DFT results

| crystal | space group | functional | remark | ΔH_mix relative to Sc2Ge2Se5 (P-3m1) and Sc2Ge2S5 (P-3m1) [meV/atom] |
|---|---|---|---|---|
| Sc2Ge2SeS4 | P3m1 | PBE0 | doubtful: it includes the strain energy of another functional's geometry | 19.09 |